RuTiSr$_{2}$O$_{6}$ [No. 225] by r²SCAN => DOS spin polarization near E$_{F}$ -98.41 %, maximum atom-resolved spin moment 1.248 μB
europium orthochromite (CrEuO$_{3}$), (001) slab, 8.0 Å film by r²SCAN (remark: not the ground state) => DOS spin polarization near E$_{F}$ 100 %, maximum atom-resolved spin moment 6.318 μB
Heusler AlCo$_{2}$Ta by rMS-RPBEl (remark: doubtful) => DOS spin polarization near E$_{F}$ 97.95 %
NiCo$_{3}$Ti$_{2}$ [No. 166], Hf$_\text{Ti}$, 1 in 8 by HSE12 => DOS spin polarization near E$_{F}$ -12.68 %, cell spin magnetic moment 9.741 μB, maximum atom-resolved spin moment 2.000 μB